Calculated properties

HfInSe₂ [R3m] by DFT-PBEsol -> density of states within about 0.4 eV of the Fermi energy 0.403 states/eV per atom
Sc₂CoAs(010) surface [Amm2], 10.7 Å thick film by DFT-PBEsol -> work function 3.67 eV
ordered MoS₀.₅Te₁.₅ [P3m1], neutral interstitial O, 24-atom cell, μ_i = μ_i(pure element) by DFT-PBEsol (remark: doubtful: it includes the strain energy of another functional's geometry) -> formation enthalpy 0.68 eV
UPd₂Ge₂(100) surface [I4/mmm], 4.1 Å thick film by MACE-MPA-0 (machine-learned potential) (remark: not the ground state) -> specific surface energy 1.29 J m-2
TaCo₆Si₆(101̄1) surface [P6/mmm], 3.6 Å thick film by HISS (remark: doubtful: it includes the strain energy of another functional's geometry) -> specific surface energy 2.50 J m-2
La₅Si₂Te [Fmmm], neutral Te antisite on the Si site (site 1 of 2), 32-atom cell, μ_i = μ_i(pure element) by DFT-r2SCAN (remark: doubtful: this method may have relaxed the cell to another structure than the given one) -> formation enthalpy -1.35 eV
In₄AlP₄Sb [I4̄m2], As-for-P substitution (next to 4 In), substituted fraction x = 1/12 by WC -> calculated widest gap in the density of states around E_F 0.269 eV, calculated gap between the highest occupied and lowest unoccupied levels 0.269 eV
SrAgIn₂ [Cmcm] by HISS -> density of states within about 0.4 eV of the Fermi energy 0.295 states/eV per atom
Ru₄PdSi₅(110) surface [P4/mmm], 4.1 Å thick film by DFT-HSE06 (remark: doubtful: it includes the strain energy of another functional's geometry) -> specific surface energy 1.66 J m-2
TaNO [I41md] by MS2 -> calculated band gap E_g 1.65 eV; vs lab value: TaNO (P21/c): band gap 2.5 eV
PdTeO3 [P21/m] by r2SCAN+rVV10 -> m_e* 0.64 m_e
MoCoNi₂Si₅ [I4̄m2], neutral Ni antisite on the Co site, 45-atom cell, μ_i = μ_i(pure element) by DFT-HSE06 (remark: doubtful: it includes the strain energy of another functional's geometry) -> formation enthalpy -0.17 eV
Sc4Au3Ge [R-3m], (10-10) surface, 5.5 Å film by DFT-r2SCAN -> density of states within about 0.2 eV of the Fermi energy 0.659 states/eV per atom
NiAs-type TiSe [P63/mmc], (11-20) surface, 8.4 Å film by DFT-r2SCAN -> density of states within about 0.2 eV of the Fermi energy 0.772 states/eV per atom
chalcopyrite AgGaS₂ [I4̄2d], Au-for-Ag substitution, substituted fraction x = 1/8 by SevenNet-l3i5 (machine-learned potential) -> ΔE_sub 0.81 eV
Hf5ZrC4N2 [P3m1], neutral C vacancy (site 3 of 4), 48-atom cell by SCAN+rVV10 -> density of states within about 0.4 eV of the Fermi energy 0.200 states/eV per atom
Zr2TiZn3, (101) film, about 12 Å thick ({310} on the underlying cubic axes), with Cd for the outermost Zn by DFT-PBEsol -> mean nearest-neighbor separation 2.771 Å, height difference Δz between the highest and lowest atoms 12.15 Å, nearest-neighbour distance from a substitution site to the rest of the slab 2.883 Å
V₂CrW [Imm2] by TM -> density of states within about 0.4 eV of the Fermi energy 0.930 states/eV per atom
LuTeH(112̄0) surface [P6̄m2], 9.6 Å thick film by SevenNet-l3i5 (machine-learned potential) -> specific surface energy 0.66 J m-2
CrPtPd₆ [P4/mmm], Ag-for-Pt substitution, substituted fraction x = 1/4 by DFT-HSE06 -> density of states within about 0.4 eV of the Fermi energy 0.703 states/eV per atom, spin polarization near E_F 57.46 %, highest spin magnetic moment among all atomic sites 3.720 Bohr magnetons
MgPd3Cu2 [P-3m1], (10-10) surface, 14.7 Å film by DFT-r2SCAN -> mean nearest-neighbor separation 2.564 Å, film thickness measured between the outermost atomic centers 13.34 Å, shortest interatomic distance 2.514 Å
Sc₄IrNi₂Cu [R3̄m] by DFT-PBEsol -> B_0 125 GPa
BaCdPBr [R3m] by DFT (LDA) -> calculated band gap E_g 1.19 eV
PbGe11O16 [C222] by DFT-r2SCAN -> m_e* 0.57 m_e